* gallium substituting for hafnium near the interface of amorphous HfO2 on amorphous InGaZn4O7, 2.1 Å into the amorphous HfO2 from interface 2, at a site bonded to 8 O: r2SCAN (remark: one site in one model; a metastable level in HSE06; involves a charge at which the stack's own anions bond to each other; the same calculation in HSE06 missed its lab check) thermodynamic transition level ε(+1/0) relative to the valence band maximum of amorphous InGaZn4O7 1.26 eV